{"compound": "tetragonal TiBaO3", "space_group": "#99", "system": "uniaxial [001] strain of +1.6%, laterally clamped", "method": "GGA-PBE", "energy relative to the unstrained cell [meV/atom]": 0.593, "uniaxial stress, positive in tension [GPa]": 1.188}
{"compound": "NiPd", "space_group": "#166", "system": "(0001)-plane biaxial strain: +0.75%", "method": "GGA-PBEsol", "net moment [μB per atom]": 0.50}
{"compound": "TaSbSe5", "space_group": "#6", "method": "GGA-PBE", "volume [Å³ per atom]": 39.9}
{"compound": "AlHf3C2 MAX phase", "method": "r2SCAN+SOC", "calculated band gap [eV]": 0.00}
{"compound": "Ti2HfSr3O9", "space_group": "#123", "system": "shear strain of +4.5% between the [100] and [001] directions", "method": "GGA-PBE", "remark": "doubtful: the cell may not be fully relaxed", "calculated band gap [eV]": 1.78}
{"compound": "CuAgBr2", "space_group": "R3m", "system": "-3% uniaxial strain along [0001]", "method": "PET-OMat-S (machine-learned potential)", "energy relative to the unstrained cell [meV/atom]": 2.540, "uniaxial stress, positive in tension [GPa]": -1.003}
{"compound": "ordered ZnS0.5Se0.5", "space_group": "#115", "method": "GGA-PBE", "shear modulus (Hill average) [GPa]": 30.02, "Young's modulus (Hill average) [GPa]": 77.82, "energy relative to the P3m1 structure [meV/atom]": -5.93}
{"compound": "AgCrS2", "space_group": "C2/m", "system": "-2.4% biaxial strain in the (001) plane", "method": "MACE-MPA-0 (machine-learned potential)", "remark": "doubtful", "energy relative to the unstrained cell [meV/atom]": 9.599, "mean in-plane stress, positive in tension [GPa]": -3.076}
{"compound": "FeY2NaO6", "space_group": "#148", "method": "PBEsol+U", "hole mass (harmonic mean over directions) [m_e]": 1.212, "largest spin moment on one atom [μB]": 3.056}
{"compound": "cubic WO3", "method": "GGA-PBE", "calculated smallest direct gap [eV]": 1.647, "experiment": "WO3 (P21/c): smallest direct gap = 3.5 eV (direct optical gap, photoelectrochemical)"}
{"compound": "TaWV2", "space_group": "#225", "method": "vdW-DF", "bulk modulus [GPa]": 211}
{"compound": "ordered SnS1.25Te0.75", "space_group": "#8", "method": "PET-OMat-S (machine-learned potential)", "lowest optical phonon at the zone centre (negative if imaginary) [cm⁻¹]": 51.06}